Computed values

Formula, System, Functional, Remark, Result
parallel bilayer of SnS2 on H-MoTe2 midway between AbA BcA and AbA CaB stacking, "sites lettered from the bottom, anions in capitals, strained to a common lattice", HSE06-D3(BJ) on r2SCAN+rVV10 geometries, "not checked against measurements; sensitive to the layer spacing, which this method didn't relax", total energy relative to the AbA BcA stacking configuration 45.76 meV per unit cell
parallel bilayer of HfS2 on H-MoTe2 in AbA AbC stacking, "sites lettered from the bottom, anions in capitals, strained to a common lattice", LDA, "not checked against measurements; rough, as the gap is nearly or fully closed", total energy relative to the AbA BcA stacking configuration 87.21 meV per unit cell; interlayer spacing d (between the facing atomic planes) 3.659 angstrom; dipole potential step (upper vacuum relative to lower vacuum) -435.9 mV
parallel bilayer of PtS2 on H-MoTe2 midway between AbA BcA and AbA CaB stacking, "sites lettered from the bottom, anions in capitals, strained to a common lattice", rev-vdW-DF2, not checked against measurements; sensitive to the choice of valence shells, total energy relative to the AbA BcA stacking configuration 37.75 meV per unit cell; interlayer spacing d (between the facing atomic planes) 3.233 angstrom
parallel bilayer of MgCl2 on H-MoTe2 with its upper layer shifted 7/12 of the cell's long diagonal from AbA AbC stacking, "sites lettered from the bottom, anions in capitals, strained to a common lattice, AbA BcA is at 1/3", r2SCAN+rVV10, not checked against measurements, total energy relative to the AbA BcA stacking configuration 11.28 meV per unit cell; interlayer spacing d (between the facing atomic planes) 3.557 angstrom; dipole potential step (upper vacuum relative to lower vacuum) 151.1 mV